DFT results

TiNbCSn in P-6m2, Pb substituting for Sn (next to 6 Nb and 6 Sn), 1 in 8; TPSS; D(E) averaged from about 0.4 eV below to about 0.4 eV above E_F: 0.539 states/eV per atom